{"compound": "vacuum-separated Hf0.5Zr0.5O2 (101) slab containing 6 cation planes and constructed from the tetragonal structure (space group P42/nmc)", "system": "indexed on a 3.6 × 3.6 × 5.2 Å cell, Hf and Zr in alternate planes, with 2 H2O taken up on each face, doped with 1 Ti for Hf per 45 Å² cell, dopants in the outermost cation layer at the face with the higher vacuum level before doping", "method": "PBEsol on r2SCAN+rVV10 geometries", "remark": "the same calculation in r2SCAN+rVV10 missed its lab check; the doped film is only metastable with the dopants in the middle", "segregation energy, E(Ti at this site) − E(Ti at film center) [eV per Ti]": -0.192}
{"compound": "NH2 adsorbed on Ru(0001) already carrying 2.9 PF3 adsorbates per square nanometre", "system": "simulation cell of 1.02 nm² in the surface plane", "method": "rev-vdW-DF2", "shortest N–Ru bond length between adsorbate and surface [angstrom]": 2.11, "N-H bond length of the adsorbed species [angstrom]": 1.03}